DFT results

Compound, Space group, Case, Functional, Median free path (heat carriers) [nm], Median speed (heat carriers) [km/s], Median lifetime (heat carriers) [ps]
PdBr2, C2/c, at 300 K, r²SCAN+rVV10, 8.8, 1.3, 6.3